DFT results

HSE06 gives Na6YBi3 in Immm a calculated band gap of 0.2 eV.
r2SCAN+rVV10 gives ThNI in P4/nmm an exfoliation energy of 17.2 meV/Å².
r2SCAN gives Th7In9 in Amm2 (remark: the magnetic order is undecided) a net magnetic moment of 0.0 μB/atom.
PBEsol gives CaTaN2 in P6_3/mmc a volume of 12 Å³/atom.